{"formula": "Zn2PI", "case": "nanosheet", "xc": "PBEsol+D3(BJ)", "remark": "doubtful", "electron affinity (EA) [eV]": 2.20}